Formula  Symmetry  Case  Method  Remark  Result
Ti adatom on freestanding pristine 1H-MoS2 monolayer, biaxially stretched by 6%  -  -  HSE06+rVV10 on r2SCAN+rVV10 geometries  the same calculation in r2SCAN+rVV10 missed its lab check; may not be converged; the highest hop lies on one face, not in the crossing  relative energy of the permeation transition state (reference: isolated atom) -3.17 eV
rutile TiO2 codoped with 1 Y_Ti and 1 F_O per 16 f.u.  -  lowest-energy configuration found, relaxed to zero stress, space group Cm, parent rutile axes with a ≤ b  r2SCAN+rVV10  this method missed its lab check; the rutile cell can't hold a distortion that may lower it; functionals disagree on how polar it is; the cell is polar, so this may be a frozen ferroelectric's response; undoped rutile TiO2 comes out much too soft  polar soft-mode frequency ωSM along a 33 cm-1; soft TO mode frequency for E ∥ b 33 cm-1; c-axis soft-mode frequency 35 cm-1; proportion of the ionic dielectric response along a arising from the soft phonon 0.11; relative contribution of the soft mode to the lattice dielectric constant along b 0.11; fraction of the c-axis ionic permittivity due to the soft mode 0.72
the gas-phase dissociative electron attachment e⁻ + BHF → BH⁻ + F  -  -  ωB97M-V//ωB97X-D3(BJ)  not checked against measurements  thermochemical onset at 0 K 6.15 eV
amorphous In-Zn-O with In:Zn = 5:1  -  Zn atom (bonded to 5 O; 3.44 Å from the defect) at interstitial H (charge -1; as a hydroxyl; nearest metals Zn at 2.1 Å, In at 2.5 Å, In at 2.5 Å, In at 2.6 Å and In at 3.2 Å)  r²SCAN  such values missed their lab check; a learned potential made the glass; it may ionize in a larger cell; metals trap two of the electrons, and in HSE06 such forms are almost never as stable as charge +1  ⁶⁷Zn quadrupolar coupling constant C_Q -19.3 MHz; EFG asymmetry parameter η 0.59
amorphous InGaZnO4 (cooled at 270 K/ps)  -  O atom (bonded to 1 In and 2 Ga; 3.44 Å from the defect) at interstitial H (charge -1; as a hydroxyl; nearest metals Ga at 2.5 Å, Ga at 2.6 Å, Zn at 2.6 Å, In at 2.7 Å and Ga at 2.8 Å)  r²SCAN  such values missed their lab check; a learned potential made the glass; it may ionize in a larger cell; metals trap two of the electrons, and in HSE06 such forms are almost never as stable as charge +1; includes a lasting rearrangement of the glass  ¹⁷O quadrupole coupling C_Q (eQV_zz/h) 4.58 MHz; EFG asymmetry parameter η 0.55
In-Ga-Zn oxide (amorphous, 1:4:1 metal atomic ratio)  -  Ga atom (bonded to 4 O; 3.65 Å from the defect) at interstitial H (charge -1; as H on metal; nearest metals Ga at 1.6 Å, Zn at 2.5 Å, Ga at 2.7 Å, In at 2.9 Å and In at 3.3 Å)  LAK on r2SCAN geometries  such values missed their lab check; a learned potential made the glass; usually not the lowest form at this charge; the sign means little, as η is near 1  quadrupole interaction constant C_Q of the ⁷¹Ga nucleus -7.0 MHz
wet-etch reaction in which HF2⁻(aq) breaks the Si-Si bond of silicon native oxide modeled as a SiH(OSiH3)2-SiH3 cluster  -  microsolvated by 3 extra waters, 1 mol/L etchant, associative route  PBE0-D3(BJ)/SMD//B3LYP-D4  this method missed its lab check; rough, as its top isn't a saddle  Gibbs energy of activation at 25 °C taken as the largest increase from the reactants or any preceding minimum 66.1 kJ/mol; log10 k (Eyring, per bond, k in s⁻¹, 25 °C, 1 M etchant) 1.2
titanium disilicide  No. 70  substitutional Ge on the Si site, Δμi ≤ 0 and vacancy E_f ≥ 0 as the only bounds on the rich limits, no limits from other compounds  r²SCAN  not checked against measurements  dissolution energy of Ge from bulk Ge (Ti-rich) -0.48 eV; dissolution energy of Ge from bulk Ge (Si-rich) 0.32 eV
an isolated pair of neutral Sn and Os atoms  -  lowest electronic state found, relative to the separate atoms  scalar-relativistic CCSD(T)  not checked against measurements  two-body interaction energy at 1 Å separation 296.4 eV
amorphous In-Ga-Zn oxide (In:Ga:Zn = 2:1:1)  -  O atom (bonded to 2 In and 2 Zn; 2.74 Å from the defect) at an O vacancy holding two H (charge +2; as one H on metal and a hydroxyl; the missing O was bonded to 2 In and 2 Zn; nearest metals Zn at 1.9 Å, In at 2.2 Å, In at 2.2 Å, Zn at 2.6 Å and Zn at 3.5 Å)  HSE06 on r2SCAN geometries  such values missed their lab check; a learned potential made the glass  ¹⁷O quadrupole coupling C_Q (eQV_zz/h) 2.17 MHz
breakdown of CH2CH already adsorbed on ruthenium (10-11) into CH2* and CH*  -  -  rev-vdW-DF2  -  transition-state C–C bond length for the bond being broken 1.92 Å; imaginary frequency of the transition state (magnitude, rigid slab) 421 cm-1; Bader charge on the adsorbate in the transition state (net) -0.65 e; zero-point energy correction to the forward activation energy -0.06 eV
aqueous cleavage of the Si-O bond of Si(OH)3-OH by HF with acetic acid  -  with 3 extra water molecules treated explicitly, 1 mol L⁻¹ preassembled etchant, via an associative pathway  ωB97M-V/C-PCM//B3LYP-D4  this method missed its lab check  Gibbs energy of activation at 25 °C taken as the largest increase from the reactants or any preceding minimum 54.8 kJ/mol; log10(k_Eyring/s⁻¹) per bond at 25 °C with 1 mol/L pre-associated etchant 3.2
pristine TiN(100)  -  reaction MoO2Cl2 → MoO2Cl* + Cl* at a full inhibitor layer of butylamine (bound by BuNH2 → C4H10N* + ½ H2; 5.6 per nm²), supercell area of 1.78 nm²  r2SCAN+rVV10  not checked against measurements; the inhibitors move aside, over an unknown barrier  reaction energy with the products still adsorbed, referenced to the separated reactants -3.75 eV
gas-phase dissociative ionization e⁻ + RhMe(CO)3 → Rh(CO)3⁺ + CH3 + 2 e⁻  -  -  ωB97M-V//ωB97X-D3(BJ)  not checked against measurements  thermochemical onset at 0 K 9.69 eV
V_O with 2 added H near the a-Al2O3/a-InGaZn4O7 interface  -  1.9 Å into the a-Al2O3 from interface 1  r²SCAN  one site in one model; a lower structure may be missing; not checked against measurements  energy released on binding 2 free H atoms at constant charge +2 4.46 eV
monoclinic (P21/c) Hf0.5Zr0.5O2 with Ge on 6.25% of the cation sites and Ti on 6.25% of the cation sites  -  stress-free, one quasi-random Hf14Zr14Ge2Ti2O64 cell  r2SCAN+rVV10  -  effective coordination number of germanium 5.4; average bond length of Ge 1.910 Å; effective coordination number of hafnium 6.6; average bond length of Hf 2.121 Å; effective coordination number of zirconium 6.5; average bond length of Zr 2.124 Å
4H-carborundum  No. 186  Pt_i migration, path: the lowest for long-range travel within one plane, charge 0  HSE  not checked against measurements  E_mig 0.94 eV; activation volume for migration (positive when the barrier increases with pressure) 1.4 Å3; biaxial strain sensitivity of the activation energy for migration, (001) plane, tension positive -6 meV/%; minimum strain derivative of the migration barrier over orientations, uniaxial stress along [100] (tensile strain positive) -74 meV/%; max. dE_m/dε over orientations (uniaxial stress ∥ [100], tensile ε > 0) 124 meV/%
amorphous Ga-Zn-O with Ga:Zn = 5:1  -  Ga atom (neighbours O at 1.85, 1.86 and 1.88 Å; H at 1.69 and 1.76 Å; nearest metal Ga at 2.86 Å; 1.64 Å from the defect) at an O vacancy holding two H (charge 0; as two H on metals; the missing O was bonded to 3 Ga; nearest metals Ga at 1.6 Å, Ga at 2.0 Å, Ga at 2.1 Å, Ga at 3.5 Å and Ga at 3.5 Å)  r²SCAN  not checked against measurements; a learned potential made the glass; with the core hole its sign may differ  initial-state Ga 1s core-level binding energy shift relative to the Ga average in the defect-free film 0.47 eV; initial-state chemical shift of the Ga 1s XPS binding energy from the same atom's defect-free value 0.48 eV
the gas-phase dissociative electron attachment e⁻ + SiF3(OH) → SiF3 + OH⁻  -  -  CCSD(T)//ωB97X-D3(BJ)  not checked against measurements  thermochemical onset at 0 K 4.22 eV
freestanding anatase (I41/amd) TiO2 (001) slab with 6 cation layers  -  under +2% biaxial strain, clean surfaces  one-shot HSE06 on r2SCAN+rVV10 orbitals and geometries  not checked against measurements; the k-mesh can miss a band edge  mean ionization potential (IP) of the top and bottom surfaces 7.35 eV
ion-pair production in the gas phase (e + AsClBr → AsCl⁺ + Br⁻ + e)  -  -  B2GP-PLYP-D3(BJ)//ωB97X-D3(BJ)  not checked against measurements  thermochemical onset at 0 K 8.26 eV
Zr-alloyed CaTiO3 perovskite with 4 Zr on the Ti sublattice per 8 formula units  -  single SQS realization, relaxed to zero stress then held at constant strain, P1 symmetry, a ≤ b ≤ c in the pseudocubic frame, monodomain state at 0 K  LDA  the same calculation in r2SCAN+rVV10 missed its lab check; the cell is polar, so this may be a frozen ferroelectric's response; r2SCAN+rVV10 overestimates undoped CaTiO3's permittivity  Tr(ε_static)/3 53.8; total (electronic + ionic) dielectric constant along a 70.6; static dielectric constant along b 49.6; static dielectric constant along c 41.1
calcium-doped wurtzite ZnO (8.33% of cation sites)  -  (0001)-oriented film at -3% biaxial strain, single Zn44Ca4O48 special quasirandom structure  r2SCAN+rVV10  this method missed its lab check  high-frequency dielectric constant perpendicular to the c axis 4.18; electronic contribution-only relative permittivity ε∞,33, 3 ∥ c 4.37
clean tantalum (110) surface  -  ordered monolayer of the thiol C2H6S (R-SH → RS* + ½ H2, R = ethyl), coverage 5.21 molecules nm⁻², 2 per surface cell  BEEF-vdW on rev-vdW-DF2 geometries  this kind of calculation missed its lab check; such changes were mostly too negative  work function change upon coating -2.37 eV
homogeneous gas-phase protolytic reaction between MoOF4 and HI producing MoOF3I and HF  -  -  ωB97X-D3(BJ)  -  bond length r(Mo–F) (reactant 1, reacting bond) 1.84 Å; Mo-F Mayer BO (reacting bond, reactant 1) 0.90; Mo partial charge in the first reactant (Hirshfeld scheme) 1.13 e; r(H-I) for the reacting bond of reactant 2 1.61 Å; Mayer bond order of the reacting H-I bond in the second reactant 0.99
pristine Cu(111)  -  dichlorobis(cyclopentadienyl)hafnium adsorbed on a full inhibitor layer of acetylacetone (enol) (bound by Hacac → C5H7O2* + ½ H2; 2.7 per nm²), less one molecule per cell,, lateral cell area 1.48 nm², under 10 Pa of gas  transition-state theory on rev-vdW-DF2//r2SCAN+rVV10  not checked against measurements; the inhibitors move aside, over an unknown barrier; with estimated vibrations  log₁₀ of the equilibrium fractional surface coverage of the undissociated molecule at 250 °C, reactions excluded -6.6
gaseous AlH2(OMe2)  -  name: (dimethyl ether)dihydridoaluminium  ωB97M-V//ωB97X-D3(BJ)  not checked against measurements  EA_ad (anion is a loosely bound fragment complex) 0.56 eV
SiH4 adsorbed on bare α-quartz SiO2(0001), closed by siloxane bridges  -  coverage 0.70 per nm², intact  RPBE-D3//r2SCAN+rVV10  not checked against measurements  adsorbate binding energy Eb (more negative = stronger binding) -0.19 eV
tetragonal (P4mm) BaTiO3(001) sandwiched between VO2-terminated SrVO3(001) electrodes under short-circuit conditions  -  17 cation planes thick, ending in BaO, cubic perovskite SrVO3 strained to fit the film, abrupt single-domain model, at the interface that the polarization points toward  r2SCAN+rVV10  not checked against measurements  out-of-plane separation Δz between the film's outermost cations and the electrode's terminating plane 1.97 Å; corrugation of the electrode plane nearest the film 0.00 Å; total Bader charge in the interface-side half of the electrode slab -1.26 e/nm²; mean QTAIM charge of the outermost O atoms in the film -1.26 e; max. height of film O above the film's terminating cation layer -0.05 Å
elemental silicon  -  Ta at an interstitial site, ground-state structure at each charge state q  r²SCAN  -  isotropic elastic dipole in charge state -1 with the Fermi level at the VBM (positive for lattice expansion) 2.2 eV
freestanding (100)-oriented rutile GeO2 (P42/mnm) film 6 cation layers thick  -  no adsorbates  r2SCAN+rVV10  not checked against measurements; the k-mesh can miss a band edge  mean ionization potential (IP) of the top and bottom surfaces 8.76 eV; electron affinity referenced to the mean vacuum level of the two surfaces 5.99 eV; calculated energy band gap (counting any surface states) 2.77 eV
excess hydrogen atom in a-Ta36Si14N50  -  in one cell, at the most stable site, with nearby atoms Si 1.63, Ta 1.89, N 2.46 Å away, without zero-point energy  r²SCAN  not checked against measurements; a cell of the glass isn't fully settled; a learned potential made the glass  absorption energy per atom at the most stable site relative to H2 gas -0.21 eV